Relaxed structures from a DFT study of Ca on Ga's site at the threading edge (a-type) dislocation in GaN (P63mc)

They can include metastable forms and reference structures, such as a clean host or a free molecule. Learned potentials proposed many of the starting structures, and made any amorphous part.

The defect in the dipole's cell (CaGa339N340, charge -1), relaxed in r2SCAN:
680
Lattice="27.1054 0 -0.0001 1.511 27.6512 -0.0001 0 0 10.3674" pbc="T T T"
Ga 16.187 1.608 -0.001
Ga 22.855 1.596 -0.001
Ga 12.816 1.774 0
Ga 26.246 1.754 0
Ga 2.556 1.941 0
Ga 9.424 1.953 0
Ga 21.159 4.274 -0.001
Ga 4.122 4.738 0.002
Ga 7.866 4.758 0.003
Ga 19.52 7.011 0
Ga 22.716 7.031 0
Ga 16.334 7.074 -0.001
Ga 17.973 9.809 0.003
Ga 21.071 9.772 0.003
Ga 24.163 9.845 0.004
Ga 14.911 9.946 0.002
Ga 27.194 10.039 0.003
Ga 11.896 10.133 0.003
Ga 19.518 12.551 0.003
Ga 22.577 12.563 0.002
Ga 16.499 12.701 0.001
Ga 25.591 12.754 0
Ga 13.504 12.9 0.001
Ga 1.444 13.055 0.001
Ga 10.529 13.126 0.002
Ga 4.452 13.266 0.002
Ga 7.516 13.287 0.002
Ga 15.084 15.671 0
Ga 12.084 15.865 0.001
Ga 2.899 15.973 0.003
Ga 9.05 16.015 0.004
Ga 5.972 16.056 0.004
Ga 1.287 18.685 0.003
Ga 10.627 18.748 0.003
Ga 4.388 18.797 0.004
Ga 7.512 18.817 0.004
N 20.537 19.949 0.048
Ga 18.921 21.092 0.003
Ga 9.119 21.546 0
Ga 5.905 21.564 0
Ga 21.029 23.676 0.001
Ga 24.553 23.914 0
Ga 4.208 24.253 -0.001
Ga 7.51 24.292 -0.001
Ga 15.933 26.664 -0.001
Ga 26.142 26.665 0
Ga 12.549 26.844 -0.001
Ga 2.449 26.851 0
Ga 5.838 27.002 -0.001
Ga 19.697 18.151 0.088
N 22.484 18.02 1.846
N 17.975 9.806 1.948
N 21.076 9.767 1.947
N 24.172 9.843 1.946
N 14.902 9.946 1.949
N 27.212 10.043 1.945
N 11.875 10.144 1.948
N 3.034 10.375 1.927
N 8.94 10.42 1.927
N 5.986 10.652 1.904
N 19.524 12.543 1.939
N 22.579 12.553 1.936
N 16.495 12.688 1.941
N 25.589 12.753 1.939
N 13.505 12.913 1.946
N 1.435 13.066 1.94
N 10.53 13.135 1.94
N 4.437 13.293 1.933
N 7.524 13.314 1.933
N 21.049 15.241 1.917
N 18.03 15.39 1.924
N 24.037 15.419 1.917
N 15.075 15.682 1.944
N 26.973 15.782 1.942
N 12.081 15.879 1.943
N 2.888 15.99 1.941
N 9.054 16.031 1.942
N 5.969 16.069 1.942
N 16.681 18.434 1.927
N 13.671 18.622 1.939
N 1.291 18.7 1.945
N 4.388 18.804 1.947
N 7.509 18.824 1.947
N 10.615 18.76 1.945
N 18.531 21.224 1.888
N 23.514 21.186 1.883
N 15.449 21.312 1.925
N 26.673 21.385 1.92
N 2.72 21.5 1.947
N 12.291 21.457 1.945
N 19.521 1.525 1.963
N 16.191 1.586 1.966
N 22.855 1.568 1.965
N 26.251 1.727 1.965
N 12.807 1.759 1.964
N 2.562 1.918 1.967
N 9.415 1.936 1.968
N 5.993 2.098 1.974
N 17.881 4.274 1.961
N 21.163 4.258 1.961
N 24.469 4.33 1.962
N 14.585 4.371 1.963
N 0.729 4.494 1.965
N 11.237 4.542 1.965
N 4.167 4.712 1.973
N 7.815 4.734 1.974
N 19.522 7.002 1.955
N 22.731 7.022 1.956
N 16.322 7.069 1.956
N 25.954 7.136 1.956
N 13.118 7.21 1.958
N 2.092 7.357 1.954
N 9.889 7.416 1.956
N 5.21 7.798 1.954
N 6.779 7.81 1.955
N 19.577 18.018 1.97
N 25.349 18.505 1.952
N 9.107 21.546 1.951
N 5.912 21.561 1.951
N 21.044 23.607 1.982
N 17.447 23.938 1.951
N 24.58 23.893 1.968
N 14.108 24.079 1.955
N 27.986 24.103 1.958
N 4.213 24.238 1.959
N 10.795 24.224 1.958
N 7.507 24.281 1.959
N 22.715 26.449 1.97
N 19.348 26.453 1.969
N 26.147 26.636 1.965
N 15.916 26.661 1.962
N 2.453 26.827 1.963
N 12.541 26.829 1.962
N 5.835 26.981 1.966
N 9.175 26.981 1.965
Ga 16.981 20.276 2.531
Ga 17.85 0.662 2.59
Ga 21.188 0.658 2.591
Ga 14.46 0.839 2.592
Ga 24.584 0.822 2.593
Ga 0.891 1.01 2.594
Ga 11.078 1.013 2.593
Ga 4.31 1.181 2.592
Ga 7.678 1.182 2.591
Ga 16.217 3.433 2.592
Ga 19.518 3.372 2.592
Ga 22.826 3.414 2.593
Ga 12.877 3.595 2.593
Ga 26.183 3.564 2.594
Ga 2.483 3.756 2.598
Ga 9.496 3.776 2.598
Ga 5.995 3.974 2.598
Ga 17.907 6.117 2.594
Ga 21.132 6.1 2.594
Ga 14.685 6.215 2.594
Ga 24.37 6.17 2.594
Ga 0.527 6.329 2.593
Ga 11.447 6.381 2.593
Ga 3.818 6.534 2.594
Ga 8.174 6.558 2.596
Ga 19.516 8.842 2.596
Ga 16.399 8.912 2.597
Ga 22.647 8.86 2.597
Ga 25.757 8.971 2.598
Ga 13.321 9.055 2.598
Ga 1.702 9.182 2.6
Ga 10.29 9.249 2.599
Ga 4.61 9.555 2.593
Ga 7.377 9.572 2.593
Ga 17.974 11.642 2.595
Ga 21.053 11.597 2.595
Ga 24.134 11.673 2.597
Ga 14.939 11.792 2.595
Ga 27.158 11.883 2.595
Ga 11.945 11.998 2.595
Ga 3.008 12.197 2.595
Ga 8.973 12.242 2.595
Ga 5.988 12.407 2.595
Ga 19.5 14.366 2.589
Ga 22.575 14.363 2.595
Ga 16.487 14.526 2.592
Ga 25.599 14.577 2.594
Ga 13.522 14.767 2.592
Ga 1.44 14.898 2.595
Ga 10.528 14.969 2.594
Ga 4.448 15.098 2.597
Ga 7.507 15.119 2.597
Ga 21.009 17.026 2.588
Ga 18.038 17.225 2.578
Ga 24.041 17.192 2.599
Ga 15.127 17.539 2.591
Ga 26.947 17.617 2.598
Ga 12.111 17.719 2.591
Ga 2.869 17.812 2.596
Ga 5.956 17.89 2.595
Ga 9.052 17.856 2.594
Ga 22.847 19.635 2.638
Ga 25.262 20.365 2.616
Ga 1.184 20.528 2.591
Ga 13.839 20.457 2.577
Ga 4.334 20.633 2.591
Ga 10.682 20.591 2.587
Ga 7.51 20.653 2.59
Ga 19.042 22.93 2.573
Ga 22.923 22.922 2.608
Ga 15.729 23.119 2.574
Ga 26.353 23.188 2.587
Ga 2.584 23.326 2.589
Ga 12.418 23.284 2.583
Ga 5.873 23.393 2.589
Ga 9.141 23.379 2.588
Ga 21.027 25.513 2.588
Ga 17.572 25.744 2.588
Ga 24.475 25.725 2.59
Ga 14.191 25.906 2.587
Ga 27.898 25.928 2.591
Ga 4.175 26.075 2.59
Ga 7.507 26.122 2.59
Ga 10.83 26.062 2.589
Ca 20.229 20.05 2.75
N 22.353 19.809 4.349
N 17.911 6.121 4.547
N 21.126 6.106 4.547
N 14.708 6.215 4.546
N 24.346 6.176 4.546
N 0.447 6.322 4.543
N 11.53 6.368 4.543
N 3.561 6.492 4.523
N 8.435 6.515 4.524
N 19.515 8.835 4.541
N 16.401 8.9 4.541
N 22.642 8.855 4.54
N 13.336 9.036 4.539
N 25.741 8.962 4.539
N 1.664 9.162 4.535
N 10.33 9.224 4.536
N 4.538 9.539 4.505
N 7.452 9.556 4.506
N 17.965 11.623 4.535
N 21.054 11.586 4.534
N 24.141 11.663 4.535
N 14.926 11.766 4.537
N 27.164 11.869 4.535
N 11.936 11.973 4.538
N 3.005 12.189 4.526
N 8.976 12.233 4.527
N 5.988 12.37 4.515
N 19.494 14.346 4.525
N 22.588 14.36 4.524
N 16.462 14.491 4.531
N 25.605 14.574 4.53
N 13.501 14.737 4.536
N 1.451 14.883 4.533
N 10.514 14.953 4.534
N 4.455 15.079 4.531
N 7.497 15.1 4.531
N 21.042 17.024 4.5
N 17.971 17.166 4.499
N 24.021 17.245 4.522
N 15.097 17.507 4.534
N 26.95 17.602 4.533
N 12.09 17.701 4.536
N 2.872 17.801 4.538
N 9.038 17.843 4.538
N 5.952 17.881 4.538
N 16.846 20.258 4.48
N 1.162 20.526 4.544
N 13.792 20.453 4.536
N 4.326 20.634 4.545
N 10.661 20.589 4.542
N 7.499 20.654 4.544
N 19.117 22.973 4.537
N 15.729 23.153 4.549
N 12.409 23.306 4.549
N 17.845 0.693 4.558
N 21.193 0.685 4.559
N 14.46 0.869 4.555
N 24.585 0.854 4.556
N 0.89 1.041 4.558
N 11.076 1.043 4.557
N 4.313 1.216 4.562
N 7.671 1.216 4.562
N 19.518 3.389 4.554
N 22.826 3.435 4.554
N 16.216 3.453 4.554
N 12.883 3.612 4.554
N 26.175 3.585 4.554
N 2.47 3.772 4.562
N 9.508 3.789 4.562
N 5.994 4.035 4.574
N 25.159 20.339 4.553
N 22.901 22.942 4.571
N 26.343 23.194 4.554
N 2.579 23.343 4.552
N 5.868 23.408 4.551
N 9.134 23.394 4.55
N 21.025 25.554 4.564
N 17.576 25.775 4.555
N 24.476 25.757 4.556
N 14.186 25.941 4.553
N 27.897 25.959 4.555
N 4.177 26.104 4.556
N 7.503 26.145 4.555
N 10.822 26.091 4.555
N 19.725 19.856 4.937
Ga 4.884 7.716 5.089
Ga 7.11 7.733 5.091
Ga 19.537 18.014 5.131
Ga 18.454 21.172 5.115
Ga 19.518 1.543 5.182
Ga 16.186 1.609 5.182
Ga 22.854 1.593 5.183
Ga 12.812 1.779 5.184
Ga 26.246 1.754 5.184
Ga 2.557 1.942 5.184
Ga 9.422 1.956 5.184
Ga 5.995 2.13 5.181
Ga 17.881 4.287 5.183
Ga 21.159 4.273 5.183
Ga 24.46 4.348 5.182
Ga 14.592 4.384 5.181
Ga 0.708 4.508 5.18
Ga 11.259 4.551 5.179
Ga 4.122 4.739 5.186
Ga 7.865 4.759 5.187
Ga 19.52 7.009 5.184
Ga 22.716 7.03 5.184
Ga 16.334 7.072 5.183
Ga 25.907 7.14 5.182
Ga 13.165 7.208 5.181
Ga 1.945 7.349 5.182
Ga 10.041 7.405 5.183
Ga 17.972 9.804 5.187
Ga 21.071 9.769 5.187
Ga 24.163 9.844 5.188
Ga 14.907 9.937 5.187
Ga 27.194 10.037 5.188
Ga 11.895 10.131 5.186
Ga 3.011 10.374 5.182
Ga 8.968 10.418 5.182
Ga 5.989 10.576 5.171
Ga 19.516 12.545 5.187
Ga 22.576 12.559 5.189
Ga 16.485 12.678 5.188
Ga 25.591 12.751 5.187
Ga 13.499 12.896 5.184
Ga 1.444 13.054 5.185
Ga 10.526 13.124 5.185
Ga 4.452 13.265 5.186
Ga 7.514 13.286 5.186
Ga 21.034 15.265 5.189
Ga 18.017 15.39 5.195
Ga 24.027 15.444 5.19
Ga 15.069 15.664 5.178
Ga 26.983 15.763 5.184
Ga 12.074 15.863 5.185
Ga 2.898 15.972 5.188
Ga 9.045 16.014 5.187
Ga 5.97 16.055 5.188
Ga 22.422 18.133 5.194
Ga 16.69 18.426 5.169
Ga 25.348 18.479 5.17
Ga 13.67 18.608 5.182
Ga 1.29 18.686 5.188
Ga 10.61 18.749 5.186
Ga 4.387 18.797 5.188
Ga 7.506 18.817 5.187
Ga 23.376 21.111 5.187
Ga 15.425 21.307 5.179
Ga 26.626 21.367 5.204
Ga 2.707 21.502 5.187
Ga 9.103 21.549 5.185
Ga 12.281 21.459 5.183
Ga 5.907 21.566 5.186
Ga 20.999 23.656 5.185
Ga 17.476 23.934 5.189
Ga 24.563 23.914 5.184
Ga 14.114 24.097 5.18
Ga 27.975 24.124 5.184
Ga 10.795 24.24 5.182
Ga 4.211 24.258 5.184
Ga 7.507 24.296 5.184
Ga 19.337 26.481 5.18
Ga 22.712 26.474 5.181
Ga 15.921 26.679 5.185
Ga 26.142 26.666 5.184
Ga 2.451 26.855 5.185
Ga 12.542 26.852 5.184
Ga 5.838 27.005 5.183
Ga 9.172 27.003 5.183
Ga 19.949 19.982 6.884
N 19.521 1.526 7.148
N 16.19 1.587 7.149
N 22.855 1.569 7.149
N 26.25 1.727 7.148
N 12.809 1.757 7.149
N 17.881 4.275 7.145
N 21.163 4.259 7.145
N 24.469 4.331 7.146
N 14.585 4.372 7.146
N 0.729 4.495 7.149
N 11.238 4.541 7.149
N 19.523 7.005 7.14
N 22.731 7.025 7.14
N 16.322 7.071 7.14
N 25.953 7.139 7.141
N 13.119 7.212 7.142
N 2.091 7.359 7.138
N 9.89 7.416 7.14
N 5.21 7.798 7.138
N 6.779 7.81 7.139
N 17.976 9.812 7.132
N 21.076 9.774 7.131
N 24.17 9.851 7.131
N 14.904 9.95 7.134
N 27.21 10.048 7.13
N 11.876 10.145 7.131
N 3.034 10.375 7.111
N 8.941 10.42 7.111
N 5.986 10.651 7.088
N 19.525 12.557 7.122
N 22.575 12.572 7.122
N 16.499 12.698 7.129
N 25.583 12.768 7.126
N 13.506 12.914 7.129
N 1.436 13.065 7.123
N 10.53 13.135 7.124
N 4.437 13.293 7.117
N 7.525 13.314 7.117
N 21.042 15.283 7.107
N 18.039 15.426 7.128
N 24.025 15.467 7.118
N 15.078 15.684 7.123
N 26.978 15.781 7.125
N 12.082 15.879 7.127
N 2.889 15.99 7.126
N 9.055 16.031 7.126
N 5.97 16.069 7.127
N 19.576 18.048 7.068
N 22.472 18.157 7.114
N 16.689 18.447 7.114
N 25.373 18.496 7.109
N 13.673 18.623 7.125
N 1.294 18.697 7.128
N 4.389 18.804 7.131
N 7.509 18.824 7.132
N 10.616 18.76 7.13
N 23.442 21.138 7.139
N 18.492 21.223 7.094
N 15.453 21.305 7.134
N 26.61 21.352 7.149
N 2.701 21.493 7.138
N 9.105 21.546 7.138
N 12.29 21.457 7.136
N 5.906 21.56 7.138
N 17.476 23.916 7.148
N 24.575 23.894 7.147
N 14.112 24.077 7.14
N 27.975 24.093 7.144
N 4.209 24.235 7.144
N 10.796 24.223 7.143
N 7.506 24.28 7.144
N 26.146 26.636 7.148
N 15.922 26.654 7.148
N 2.45 26.824 7.148
N 12.542 26.828 7.147
N 9.175 26.98 7.15
N 2.561 1.917 7.151
N 9.416 1.935 7.152
N 5.993 2.097 7.158
N 4.167 4.712 7.157
N 7.815 4.733 7.158
N 21.03 23.625 7.156
N 19.346 26.457 7.151
N 22.715 26.45 7.152
N 5.833 26.979 7.15
Ga 24.005 17.3 7.748
Ga 17.848 0.664 7.774
Ga 21.189 0.659 7.774
Ga 14.463 0.834 7.777
Ga 24.584 0.821 7.776
Ga 0.89 1.007 7.778
Ga 11.079 1.012 7.778
Ga 4.309 1.18 7.776
Ga 7.678 1.181 7.775
Ga 16.216 3.434 7.776
Ga 19.518 3.373 7.776
Ga 22.827 3.415 7.776
Ga 12.878 3.594 7.777
Ga 26.183 3.564 7.777
Ga 2.482 3.756 7.782
Ga 9.496 3.776 7.782
Ga 5.994 3.974 7.782
Ga 17.907 6.118 7.778
Ga 21.132 6.102 7.778
Ga 14.685 6.216 7.777
Ga 24.37 6.172 7.777
Ga 0.526 6.33 7.777
Ga 11.448 6.381 7.777
Ga 3.817 6.534 7.778
Ga 8.174 6.558 7.78
Ga 19.517 8.846 7.78
Ga 16.401 8.915 7.781
Ga 22.646 8.864 7.78
Ga 25.755 8.975 7.782
Ga 13.322 9.057 7.782
Ga 1.7 9.184 7.783
Ga 10.291 9.249 7.783
Ga 4.61 9.554 7.777
Ga 7.377 9.572 7.776
Ga 17.978 11.649 7.78
Ga 21.053 11.607 7.778
Ga 24.13 11.685 7.779
Ga 14.943 11.798 7.781
Ga 27.152 11.892 7.778
Ga 11.947 11.999 7.778
Ga 3.007 12.197 7.779
Ga 8.973 12.242 7.779
Ga 5.988 12.407 7.779
Ga 19.508 14.383 7.774
Ga 22.571 14.395 7.773
Ga 16.495 14.541 7.779
Ga 25.583 14.604 7.774
Ga 13.525 14.769 7.775
Ga 1.439 14.898 7.777
Ga 10.53 14.969 7.778
Ga 4.448 15.098 7.78
Ga 7.508 15.119 7.78
Ga 21.02 17.095 7.758
Ga 18.068 17.271 7.788
Ga 15.135 17.539 7.766
Ga 26.939 17.621 7.773
Ga 12.114 17.719 7.776
Ga 2.868 17.813 7.778
Ga 5.956 17.89 7.779
Ga 9.052 17.856 7.778
Ga 22.027 19.971 7.778
Ga 16.982 20.268 7.787
Ga 25.087 20.311 7.755
Ga 1.142 20.52 7.775
Ga 13.84 20.455 7.772
Ga 4.322 20.631 7.776
Ga 10.682 20.59 7.775
Ga 7.507 20.652 7.776
Ga 19.121 22.897 7.776
Ga 22.911 22.915 7.759
Ga 15.743 23.119 7.759
Ga 26.334 23.166 7.77
Ga 2.576 23.321 7.772
Ga 12.422 23.285 7.769
Ga 5.871 23.392 7.774
Ga 9.141 23.378 7.773
Ga 21.025 25.522 7.767
Ga 17.583 25.728 7.776
Ga 24.473 25.723 7.772
Ga 14.194 25.903 7.774
Ga 27.893 25.92 7.775
Ga 4.173 26.073 7.775
Ga 7.506 26.121 7.774
Ga 10.831 26.061 7.774
N 17.844 0.692 9.742
N 21.195 0.691 9.742
N 14.465 0.859 9.74
N 24.586 0.853 9.74
N 0.889 1.038 9.741
N 11.079 1.037 9.742
N 4.313 1.214 9.746
N 7.672 1.213 9.746
N 19.518 3.39 9.737
N 22.826 3.437 9.737
N 16.216 3.452 9.738
N 12.885 3.609 9.738
N 26.176 3.585 9.738
N 2.47 3.771 9.745
N 9.509 3.787 9.746
N 17.911 6.122 9.731
N 21.126 6.108 9.731
N 14.709 6.216 9.73
N 24.347 6.177 9.73
N 0.447 6.322 9.727
N 11.532 6.368 9.727
N 3.561 6.492 9.707
N 8.436 6.515 9.708
N 19.514 8.838 9.724
N 16.402 8.903 9.724
N 22.642 8.857 9.724
N 13.34 9.041 9.723
N 25.741 8.963 9.722
N 1.664 9.163 9.718
N 10.332 9.225 9.72
N 4.539 9.539 9.689
N 7.453 9.557 9.689
N 17.969 11.63 9.719
N 21.055 11.59 9.718
N 24.141 11.666 9.717
N 14.938 11.781 9.721
N 27.163 11.872 9.718
N 11.942 11.976 9.722
N 3.005 12.19 9.71
N 8.978 12.234 9.711
N 5.99 12.371 9.699
N 19.505 14.351 9.706
N 22.589 14.366 9.704
N 16.497 14.53 9.716
N 25.605 14.582 9.711
N 13.516 14.744 9.72
N 1.451 14.885 9.717
N 10.522 14.956 9.718
N 4.457 15.08 9.714
N 7.501 15.102 9.715
N 21.044 17.032 9.674
N 18.125 17.273 9.717
N 24.037 17.269 9.683
N 15.151 17.514 9.712
N 26.943 17.608 9.721
N 12.117 17.706 9.722
N 2.871 17.803 9.722
N 9.049 17.846 9.722
N 5.955 17.883 9.722
N 17.122 20.251 9.731
N 25.015 20.304 9.716
N 13.887 20.45 9.727
N 28.223 20.521 9.728
N 4.314 20.634 9.729
N 10.694 20.589 9.729
N 7.506 20.655 9.729
N 19.211 22.954 9.736
N 22.888 22.958 9.736
N 15.767 23.137 9.727
N 26.321 23.185 9.737
N 2.571 23.339 9.735
N 12.427 23.298 9.733
N 5.868 23.406 9.735
N 9.141 23.391 9.734
N 21.034 25.569 9.748
N 17.594 25.748 9.741
N 24.475 25.757 9.741
N 14.197 25.927 9.738
N 27.892 25.951 9.738
N 4.176 26.101 9.74
N 7.505 26.142 9.739
N 10.827 26.085 9.739
N 5.994 4.034 9.758
N 21.914 19.894 9.763
Ga 4.884 7.716 10.272
Ga 7.11 7.733 10.274
Ga 22.453 18.099 10.302
Ga 23.3 21.133 10.333
Ga 26.552 21.346 10.337
Ga 19.518 1.544 10.365
Ga 5.995 2.128 10.365
Ga 17.881 4.288 10.366
Ga 24.461 4.349 10.365
Ga 14.592 4.385 10.365
Ga 0.708 4.508 10.363
Ga 11.261 4.55 10.363
Ga 25.908 7.141 10.365
Ga 13.167 7.211 10.365
Ga 1.945 7.35 10.366
Ga 10.042 7.405 10.366
Ga 3.012 10.374 10.366
Ga 8.969 10.418 10.366
Ga 5.99 10.576 10.355
Ga 21.037 15.274 10.363
Ga 18.062 15.446 10.365
Ga 24.027 15.45 10.351
Ga 26.984 15.765 10.366
Ga 16.75 18.422 10.364
Ga 25.347 18.479 10.365
Ga 13.709 18.606 10.366
Ga 15.577 21.287 10.354
Ga 12.335 21.449 10.364
Ga 2.684 21.498 10.364
Ga 17.515 23.887 10.359
Ga 14.138 24.078 10.362
Ga 27.965 24.113 10.366
Ga 10.806 24.233 10.365
Ga 19.342 26.48 10.364
Ga 22.715 26.482 10.364
Ga 9.175 27 10.366
